| Crystal | Symmetry | Theory | Average P nearest-neighbor distance [angstrom] |
|---|---|---|---|
| AgBC4P2N2 | Cmm2, no. 35 | HSE06 hybrid DFT | 1.533 |
| IrP2 | P21/c, no. 14 | HSE06 hybrid DFT | 2.207 |